{"formula": "PbSi3CGe3", "sg": "Pmm2", "xc": "DFT-PBEsol", "N(E) within ~0.2 eV of EF [states/eV per atom]": 0.214}